Simulation summary

According to DFT-PBEsol, TaNbW2C3 (No. 160) has a formation energy of -0.26 eV per atom.
According to hybrid DFT (HSE06), Ru4SnN2O (No. 187) (remark: doubtful: it includes the strain energy of another functional's geometry) has a formation energy of 0.36 eV per atom.
At the hybrid DFT (HSE06) level, Li3Ru (No. 194) (remark: doubtful) shows a formation energy of 0.40 eV per atom.
According to DFT-PBEsol, La2Ti4Pd3Rh (Amm2) (remark: doubtful: it relaxed to a cell whose proportions differ from the given one's by over 8%) has a formation energy of -0.49 eV per atom.
At the DFT (LDA) level, Pb2CdO2I2 (No. 12) shows a formation energy of -1.16 eV per atom.
At the optB88-vdW level, FrPtCl6 (No. 166) (remark: doubtful: it includes the strain energy of another functional's geometry) shows a formation energy of -0.98 eV per atom.
According to DFT (r2SCAN), In5Al3P5As3 (P3m1) has a formation energy of -0.46 eV per atom.
At the DFT (LDA) level, CsLi2P (No. 59) shows a formation energy of -0.60 eV per atom.
At the PET-OMat-S (machine-learned potential) level, TiTa3Zr2N6 (No. 155) shows a formation energy of -1.44 eV per atom.
At the r²SCAN+D3(BJ)-ATM+SOC level, Cd5Hg3S8 (No. 156) shows a formation energy of -0.64 eV per atom.
At the mBEEF level, Li2PbF6 (lithium hexafluoroplumbate) (No. 162) (remark: doubtful: it includes the strain energy of another functional's geometry) shows a formation energy of -2.62 eV per atom.
According to hybrid DFT (HSE06), InBiO4 (C2/c) has a formation energy of -1.02 eV per atom.
According to PET-OMat-S (machine-learned potential), Fe3Al2Si (No. 164) has a formation energy of -0.42 eV per atom.
According to WC, Zr2Ti2PbSb (No. 107) has a formation energy of -0.42 eV per atom.
At the MACE-MPA-0 (machine-learned potential) level, K4SeTe (R-3m) shows a formation energy of -1.07 eV per atom.
According to hybrid DFT (HSE06), Zr2MoAu (Fm-3m) has a formation energy of -0.24 eV per atom.
At the r²SCAN+rVV10 level, V4Ir (No. 12) shows a formation energy of -0.36 eV per atom.
At the rVV10 level, TiTaW2Mo4 (No. 166) (remark: doubtful: it includes the strain energy of another functional's geometry) shows a formation energy of -0.11 eV per atom.
At the BEEF-vdW level, YHf2Rh3 (No. 123) shows a formation energy of -0.88 eV per atom.
According to DFT (LDA), KSeO2Cl (No. 11) (remark: doubtful: it includes the strain energy of another functional's geometry) has a formation energy of -1.39 eV per atom.
According to DFT (r2SCAN), TiTaNbAl (No. 216) has a formation energy of -0.19 eV per atom.
At the AM05 level, AgAsO3 (No. 12) (remark: doubtful: it includes the strain energy of another functional's geometry) shows a formation energy of -0.78 eV per atom.
At the DFT (r2SCAN) level, AgPtCuAl (No. 47) shows a formation energy of -0.37 eV per atom.
In the lab, InS (Pnnm) shows a formation enthalpy of -138.1 kJ/mol (298.15 K). According to HSE06+D3(BJ), InS (indium monosulfide) (No. 225) (remark: doubtful: it includes the strain energy of another functional's geometry) has a formation energy of -0.53 eV per atom.
According to AM05, BaCaCu4In2 (Pmm2) (remark: doubtful: it includes the strain energy of another functional's geometry) has a formation energy of -0.12 eV per atom.
At the SOGGA level, Ag2PbCdCl6 (No. 146) (remark: doubtful: it includes the strain energy of another functional's geometry) shows a formation energy of -0.80 eV per atom.
According to DFT-PBEsol, In4BAs5 (No. 82) has a formation energy of -0.09 eV per atom.
According to rev-vdW-DF2, In2Al2AsBi3 (No. 156) (remark: doubtful: it includes the strain energy of another functional's geometry) has a formation energy of 0.03 eV per atom.
According to DFT-PBEsol, WGeSi (No. 12) has a formation energy of -0.22 eV per atom.
According to optB86b-vdW, Ta2Pt (No. 140) has a formation energy of -0.41 eV per atom.
At the WC level, Ti2WIn (No. 123) shows a formation energy of -0.21 eV per atom.
At the DFT (r2SCAN) level, CaPd2AsP3 (No. 44) shows a formation energy of -0.56 eV per atom.